Simulation summary

AlHI* → AlH* + I* on Al/Cu-terminated η2-CuAl(001) (axes b < c < a) was studied in harmonic transition-state theory on optB88-vdW//rev-vdW-DF2 (remark: the same calculation in rev-vdW-DF2 missed its lab check on barriers), where its log10 k_fwd (s⁻¹) at 200 °C equals 9.7, its log10 k_fwd (s⁻¹) at 300 °C equals 10.2, its log10 k_fwd (s⁻¹) at 400 °C equals 10.5 and its log10 kb (s⁻¹ per site, unit coverages) at 300 °C equals 8.0.
the elementary step CF3C(O)CC(CF)O* + * → CF3C(O)CCO* + CF* on Rh(100) was studied in harmonic transition-state theory on r2SCAN+rVV10//rev-vdW-DF2 (remark: the same calculation in rev-vdW-DF2 missed its lab check on barriers), where its log10 k_fwd (s⁻¹) at 200 °C equals 4.5, its log10 k_fwd (s⁻¹) at 300 °C equals 6.2, its log10 k_fwd (s⁻¹) at 400 °C equals 7.3 and its log10 kb (s⁻¹ per site, unit coverages) at 300 °C equals -0.2.
Within harmonic transition-state theory on RPBE//rev-vdW-DF2, the reaction HN(CH3)2* → N(CH3)2* + H* on Pt(111) is found to have a log10 k_fwd (s⁻¹) at 200 °C of 2.0, a log10 k_fwd (s⁻¹) at 300 °C of 4.0, a log10 k_fwd (s⁻¹) at 400 °C of 5.5, a log10 kb (s⁻¹ per site, unit coverages) at 300 °C of 10.4 and a reactive sticking coefficient at 300 °C (log10) of -9.7.
the reaction Al(C2H5)(Cp)* → Al(Cp)* + C2H5* on Al/Rh-terminated RhAl(110) was studied in harmonic transition-state theory on RPBE//rev-vdW-DF2 (remark: an adsorbate's ring lies on the surface, and has nearly left its metal), where its log10 k_fwd (s⁻¹) at 200 °C equals 5.1, its log10 k_fwd (s⁻¹) at 300 °C equals 6.6 and its log10 k_fwd (s⁻¹) at 400 °C equals 7.7.
Within harmonic transition-state theory on rev-vdW-DF2, the loss of one H atom from adsorbed Si2H6 to the Ir(211) surface, leaving SiH3SiH2* and H*, at a fluorine precoverage of 12.8 atoms per nm² (cell cross-section 1.09 nm^2) (remark: this method missed its lab check on clean surfaces' barriers; the layer rearranges into a higher form than its reference, and a lower one may exist; a pose with a barely broken bond is lower; an adsorbed state may be short-lived; it may split as it lands; the barrier may be too low, as DFT didn't follow the whole path; an earlier saddle may be higher) is found to have a log10 k_fwd (s⁻¹) at 200 °C of 11.4, a log10 k_fwd (s⁻¹) at 300 °C of 11.7 and a log10 k_fwd (s⁻¹) at 400 °C of 12.0.
the reaction NbCp2* + H* → Nb(Cp)* + CpH* on Si-terminated NbSi2(10-12) was studied in harmonic transition-state theory on r2SCAN+rVV10//rev-vdW-DF2 (remark: the same calculation in rev-vdW-DF2 missed its lab check on barriers; an adsorbate's ring lies on the surface, and has nearly left its metal; a lower path, on which other bonds change too, may exist; the barrier may be far too high, as the path may not begin at the reactant's lowest pose; the path's real top is probably higher; only an estimate, as no saddle converged), where its base-10 logarithm of the per-site forward rate constant in s⁻¹ at 200 °C and unit coverages equals -5.9, its base-10 logarithm of the per-site forward rate constant in s⁻¹ at 300 °C and unit coverages equals -2.5 and its base-10 logarithm of the per-site forward rate constant in s⁻¹ at 400 °C and unit coverages equals -0.1.
the reaction CoCp(CO)2* → Co(CO)2* + (Cp)* on Si-terminated CoSi2(111) precovered with 3.4 (Cp) per nm² (1.49 nm² cell) was studied in harmonic transition-state theory on optB88-vdW//rev-vdW-DF2 (remark: the same calculation in rev-vdW-DF2 missed its lab check on clean surfaces' barriers; the barrier may be far too high, as the path may not begin at the reactant's lowest pose; the layer rearranges into a higher form than its reference, and a lower one may exist; the search may have missed a lower arrangement of the layer; DFT didn't follow the whole path; may be too fast, as any rise to the separated fragments isn't counted), where its log10 k_fwd (s⁻¹) at 200 °C equals -6.4, its log10 k_fwd (s⁻¹) at 300 °C equals -3.2, its log10 k_fwd (s⁻¹) at 400 °C equals -1.0 and its log10(reaction probability per collision from the gas) at 300 °C, site blocking by the layer ignored equals -13.5.
the reaction CO2* → CO* + O* on Al-terminated NiAl(100) was studied in harmonic transition-state theory on r2SCAN+rVV10//rev-vdW-DF2 (remark: the same calculation in rev-vdW-DF2 missed its lab check on barriers), where its log10 k_fwd (s⁻¹) at 200 °C equals 5.9, its log10 k_fwd (s⁻¹) at 300 °C equals 7.2, its log10 k_fwd (s⁻¹) at 400 °C equals 8.2, its log10 kb (s⁻¹ per site, unit coverages) at 300 °C equals 0.5 and its reactive sticking coefficient at 300 °C (log10) equals 0.0.